Simulation summary

compound, space group, case, method, remark, result
LaPdP, P63/mmc, "Zn at the Pd position (Zn_Pd), on 1 of 8 sublattice sites", PBEsol, doubtful, density of states within about 0.4 eV of the Fermi level 0.530 states/eV per atom
FePt5Zn4, P4/mmm, -, PBEsol+DMFT, -, largest lasting moment of a d shell in the paramagnet 2.805 μB; largest instantaneous moment of a d shell 2.955 μB
Ni6ZnGe, P4/mmm, -, BEEF-vdW, -, density of states within about 0.4 eV of the Fermi level 0.971 states/eV per atom; spin polarisation near the Fermi level -28.91 %; largest spin moment on one atom 0.264 μB
Ag2Ga3Sn3, C222, -, PBEsol, -, density of states within about 0.4 eV of the Fermi level 0.383 states/eV per atom
RhGaSb, F-43m, -, EV93, -, density of states within about 0.2 eV of the Fermi level 0.394 states/eV per atom; mean Fermi velocity 7.718 10⁵ m/s
MoPt6Ni5, Immm, -, PET-OMat-S (machine-learned potential), without LO-TO splitting, top optical phonon 233 cm-1
Mg2CdZnO4, Cm, "(010)-oriented surface, d_slab = 5.0 Å", r2SCAN+rVV10, -, ionization energy 5.76 eV
Rh2NiZn3, P-3m1, "(10-10)-oriented surface, d_slab = 3.6 Å", HSE12s, -, density of states within about 0.2 eV of the Fermi level 0.317 states/eV per atom
Pt (platinum), Fm-3m, "substitutional Si impurity (Si_Pt), on 1 of 27 sublattice sites", HSE06, -, density of states within about 0.4 eV of the Fermi level 1.064 states/eV per atom
ZrWMo2S8, P-6m2, "neutral S-site vacancy (V_S) (site 4 of 4), cell size N_atoms = 36", GFN1-xTB (tight binding), doubtful: it relaxed to a cell whose proportions differ from the given one's by over 8%, density of states within about 0.4 eV of the Fermi level 0.348 states/eV per atom
MnCoGa2, P4/mmm, "neutral Ga-site vacancy (V_Ga), cell size N_atoms = 32", PBEsol, doubtful, net spin moment of the cell 19.12 μB
Cd8SeSTe6, Pm, -, TPSSh, -, theoretical band gap 1.11 eV
Ta2NbWS8, P3m1, "neutral W-site vacancy (V_W), cell size N_atoms = 48", MN12-SX, "doubtful: the cells may differ in a second way, such as a distortion that only some of them made, so their differences needn't come from the stated change", density of states within about 0.4 eV of the Fermi level 0.423 states/eV per atom
Rb2HgGeSe4, I-42m, "(001)-oriented surface, d_slab = 6.9 Å", LDA, doubtful: it includes the strain energy of another functional's geometry, surface energy 0.69 J/m2
NiSe2 (nickel diselenide), P-3m1, -, TASK, -, density of states within about 0.2 eV of the Fermi level 0.418 states/eV per atom; mean Fermi velocity 5.077 10⁵ m/s
ordered Mg0.8Zn0.2In, P-1, "neutral Mg self-interstitial (Mg_i), relative to the pure elements, supercell of 30 atoms", r²SCAN, doubtful: a label or description may not fit the structure that was computed, defect formation energy 0.44 eV
Ta3Si2, P4/mbm, -, PET-OMAD-S (machine-learned potential), -, elastic constant C44 124.1 GPa; highest zone-centre vibration of the computed cell 473.9 cm⁻¹; Poisson's ratio (Hill average) 0.267; longitudinal speed of sound in a polycrystal 5.241 km/s; transverse speed of sound in a polycrystal 2.957 km/s; elastic Debye temperature 393.3 K
SrPdP, P-6m2, -, PBEsol, -, volume 21.4 Å³/atom
SrCeN2, R-3m, -, HSE06, -, theoretical smallest direct gap 2.124 eV
SnSi5C2Ge4, P1, "neutral antisite Sn on the Si sublattice (Sn_Si) (site 5 of 5), relative to the pure elements, supercell of 24 atoms", PET-OMat-S (machine-learned potential), -, defect formation energy 0.79 eV
Ba4Ca3Mg, P4/mmm, -, PBEsol, -, lattice constant a 4.416 Å; lattice constant c 19.24 Å
Mg4Ir2GeSi, P-6m2, "Al at the Ge position (Al_Ge), on 1 of 4 sublattice sites", r²SCAN, -, density of states within about 0.4 eV of the Fermi level 0.300 states/eV per atom
Sr4HfCoO8, Cmmm, "neutral O self-interstitial (O_i), relative to the pure elements, supercell of 28 atoms", vdW-DF-C09, doubtful: it includes the strain energy of another functional's geometry, defect formation energy -0.14 eV
Mg2ZrO4, I41/amd, -, r²SCAN, -, lattice constant a 6.105 Å; lattice constant c 8.633 Å
NbO2 (niobium dioxide), P21/c, "(001)-oriented surface, d_slab = 10.1 Å", PBEsol, -, ionization energy 4.66 eV
Cr3Si-type triniobium aluminide, -, "Pd at the Al position (Pd_Al), on 1 of 16 sublattice sites", PBEsol, -, substitution energy -0.31 eV
BaNiGa2, R-3m, "(11-20) surface, 8.3 Å film", r²SCAN, doubtful, density of states within about 0.2 eV of the Fermi level 0.909 states/eV per atom
KHfO3, C2/m, "neutral O-site vacancy (V_O) (3-fold site), relative to the pure elements, supercell of 40 atoms", rev-vdW-DF2, doubtful: it includes the strain energy of another functional's geometry, defect formation energy 6.92 eV
Y3ZnGa2, P-3m1, "neutral Y-site vacancy (V_Y) (next to 5 Ga and 3 Zn), cell size N_atoms = 36", r²SCAN, -, mean outward shift of the defect site's first shell of neighbours -0.573 Å; largest shift of a host atom 0.716 Å
Cu3Au-type NbIr3, -, "Rh at the Ir position (Rh_Ir), on 1 of 24 sublattice sites", PET-MAD-S 1.6 (machine-learned potential), -, substitution energy 0.06 eV
Sc4ZnC2Bi, P-6m2, "(11-20) surface, 8.4 Å film", HSE06, -, theoretical band gap 0.00 eV
ordered Ge0.75Si0.25, Pmc21, "(010)-oriented surface, H-terminated 13.7 Å slab", HSE12, -, theoretical band gap 1.51 eV